Computed values

We ran r2SCAN+rVV10 on layered hexagonal (held flat) Al0.67Sc0.33N with Zn on 2.08% of the cation sites and Si on 2.08% of the cation sites (stress-free, one quasi-random Al30Sc16SiZnN48 cell) and found that its effective coordination number of silicon is 4.4, its average bond length of Si is 1.855 Å, its effective coordination number of nitrogen is 4.5 and its average bond length of N is 2.010 Å.